Crystal	Symmetry	Case	Theory	Remark	Result	measured
A15-type V3Ge	-	-	r2SCAN+rVV10	-	D(E) averaged from about 0.2 eV below to about 0.2 eV above EF 1.410 states/eV per atom	-
Ti3Cu	Pm-3n	on the lattice of Ti3Au	r²SCAN	doubtful: the average over energy may be far from the value at the Fermi level itself, and can even change the other way	D(E) averaged from about 0.2 eV below to about 0.2 eV above EF 1.211 states/eV per atom	-
PtPdGeSi	Pm, no. 6	-	GGA-PBEsol	-	D(E) averaged from about 0.2 eV below to about 0.2 eV above EF 0.248 states/eV per atom	-
PbGeCSe	P3m1, no. 156	-	RPBE	-	D(E) averaged from about 0.2 eV below to about 0.2 eV above EF 0.354 states/eV per atom; ⟨vF⟩ 8.125 10⁵ m/s	-
SbGa3N2AsP	Cm, no. 8	-	GGA-PBEsol	-	D(E) averaged from about 0.2 eV below to about 0.2 eV above EF 0.134 states/eV per atom	-
TiTaVN3	Imm2	-	r²SCAN	-	D(E) averaged from about 0.2 eV below to about 0.2 eV above EF 0.539 states/eV per atom	-
RuPtPdNi	Pmmm, no. 47	under +4.5% shear between [001] and [010]	GGA-PBE	-	D(E) averaged from about 0.2 eV below to about 0.2 eV above EF 1.508 states/eV per atom	-
RhCuAl4	I422, no. 97	-1% strain applied along the [110] axis	AM05	-	D(E) averaged from about 0.2 eV below to about 0.2 eV above EF 0.369 states/eV per atom; total energy per atom referenced to zero strain 0.665 meV/atom; axial stress under uniaxial loading (tensile positive) -1.473 GPa	-
MoSnS3Se	Pm	-	LDA	-	D(E) averaged from about 0.2 eV below to about 0.2 eV above EF 0.344 states/eV per atom	-
rock-salt YSe	-	-	GGA-PBEsol	-	D(E) averaged from about 0.2 eV below to about 0.2 eV above EF 0.494 states/eV per atom; ⟨vF⟩ 8.502 10⁵ m/s; arithmetic mean of the Voigt and Reuss shear moduli 34.53 GPa; Young's modulus (Voigt–Reuss–Hill average) 91.54 GPa; C11 218.2 GPa; C12 22.15 GPa	-
GdZnTl	P63/mmc, no. 194	+1.6% (0001) biaxial strain	GGA-PBE	doubtful	D(E) averaged from about 0.2 eV below to about 0.2 eV above EF 0.589 states/eV per atom; spin polarisation near the Fermi level -29.47 %	-
TaVN2	Amm2, no. 38	-	r²SCAN	-	D(E) averaged from about 0.2 eV below to about 0.2 eV above EF 0.076 states/eV per atom	-
ZrLi	Pm-3m, no. 221	fixed ZrRu cell	SCAN	-	D(E) averaged from about 0.2 eV below to about 0.2 eV above EF 0.914 states/eV per atom; ⟨vF⟩ 3.613 10⁵ m/s	-
ZrRh3	Pm-3m	on the lattice of VRh3	PW91	-	D(E) averaged from about 0.2 eV below to about 0.2 eV above EF 0.760 states/eV per atom; ⟨vF⟩ 4.971 10⁵ m/s	-
L12 Pd3Fe	-	-	r2SCAN+rVV10	-	D(E) averaged from about 0.2 eV below to about 0.2 eV above EF 0.622 states/eV per atom; ⟨vF⟩ 3.855 10⁵ m/s; spin polarisation near the Fermi level -48.39 %; maximum local spin moment 3.524 μB	ordered moment = 2.73 μB (AuCu3 type, for Fe, literature value, atomic order possibly incomplete)
In2GaNAs2	P3m1, no. 156	-	GGA-PBE	-	D(E) averaged from about 0.2 eV below to about 0.2 eV above EF 0.183 states/eV per atom	-
HfWCSi	R3m, no. 160	-	r²SCAN	-	D(E) averaged from about 0.2 eV below to about 0.2 eV above EF 0.346 states/eV per atom; ⟨vF⟩ 4.053 10⁵ m/s	-
TaWS4	P-6m2, no. 187	-1% (0001) biaxial strain	GGA-PBE	-	D(E) averaged from about 0.2 eV below to about 0.2 eV above EF 0.384 states/eV per atom	-
ordered Ta0.5Nb0.5Si	R-3m, no. 166	-	GGA-PBE	-	D(E) averaged from about 0.2 eV below to about 0.2 eV above EF 0.638 states/eV per atom; ⟨vF⟩ 4.923 10⁵ m/s	-
Au4AgIn2Sn	Pmm2, no. 25	-	revPBE	doubtful: the k-mesh, or the interpolation on it, may be too coarse	D(E) averaged from about 0.2 eV below to about 0.2 eV above EF 0.323 states/eV per atom	-
NbNBr	Pmn21, no. 31	-	r²SCAN	-	D(E) averaged from about 0.2 eV below to about 0.2 eV above EF 0.416 states/eV per atom	-
CuGe2	I4/mmm, no. 139	-	GGA-PBEsol	-	D(E) averaged from about 0.2 eV below to about 0.2 eV above EF 0.401 states/eV per atom; ⟨vF⟩ 9.667 10⁵ m/s; ΔE relative to Fmmm 146.6 meV/atom	-
CeTi2Sn2Sb	P4mm, no. 99	fixed CeTi2Ge2Sb cell	GGA-PBE	doubtful	D(E) averaged from about 0.2 eV below to about 0.2 eV above EF 1.763 states/eV per atom	-
TaNbSe3	P21/m	+1.5% uniaxial strain along [010]	GGA-PBE	-	D(E) averaged from about 0.2 eV below to about 0.2 eV above EF 0.443 states/eV per atom; total energy per atom referenced to zero strain 1.214 meV/atom; axial stress under uniaxial loading (tensile positive) 1.611 GPa	-
KAgWCl6	F-43m, no. 216	-	GGA-PBEsol	-	D(E) averaged from about 0.2 eV below to about 0.2 eV above EF 0.784 states/eV per atom	-
ordered Hf0.6Zr0.2Ti0.2N	Imm2, no. 44	under +2.25% shear between [010] and [100]	GGA-PBE	-	D(E) averaged from about 0.2 eV below to about 0.2 eV above EF 0.347 states/eV per atom; total energy per atom referenced to zero strain 2.249 meV/atom; tangential stress 2.857 GPa	-
SnPtTe4	P3m1, no. 156	-	PBE+rVV10L	-	D(E) averaged from about 0.2 eV below to about 0.2 eV above EF 0.442 states/eV per atom	-
TaS2	-	atomically thin sheet	LDA	-	D(E) averaged from about 0.2 eV below to about 0.2 eV above EF 0.766 states/eV per atom	-
TaWCo6	P4/mmm, no. 123	under uniaxial strain of -3.6% in the [110] direction, other dimensions fixed	GGA-PBE	-	D(E) averaged from about 0.2 eV below to about 0.2 eV above EF 0.923 states/eV per atom; spin polarisation near the Fermi level 5.87 %; maximum local spin moment 0.087 μB; total energy per atom referenced to zero strain 25.40 meV/atom; axial stress under uniaxial loading (tensile positive) -20.09 GPa	-
Ta2NbSi6	C222, no. 21	-1% (001) biaxial strain	rSCAN	-	D(E) averaged from about 0.2 eV below to about 0.2 eV above EF 0.323 states/eV per atom	-
HgNSe3	C2/m, no. 12	-	r²SCAN	-	D(E) averaged from about 0.2 eV below to about 0.2 eV above EF 0.341 states/eV per atom	-
LaH3	Fm-3m, no. 225	+1% strain applied along the [110] axis	LDA (VWN)	doubtful	D(E) averaged from about 0.2 eV below to about 0.2 eV above EF 0.036 states/eV per atom	-